Computed values

At the rev-vdW-DF2 level, SnZnS2 in Pm, monoclinic (-3% biaxial strain in the (010) plane) shows an energy relative to the unstrained cell of 7.683 meV/atom and a mean in-plane stress, positive in tension of -1.614 GPa.

According to LDA, Cu2InAlSe4 in P-3m1 (+2.25% uniaxial strain along [11-20], other dimensions held) has a computed band gap of 0.54 eV.

According to PBE, Ti3W4 in Fmmm (+1.6% uniaxial strain along [001]) has a volume of 16.5 Å³ per atom.

According to GFN1-xTB (tight binding), ordered AlP0.5As0.5 in P-4m2, tetragonal has a shear modulus (Hill average) of 33.45 GPa, a Young's modulus (Hill average) of 86.39 GPa, an elastic constant C11 of 122.2 GPa, an elastic constant C12 of 31.48 GPa, an elastic constant C13 of 54.08 GPa and an elastic constant C33 of 97.66 GPa.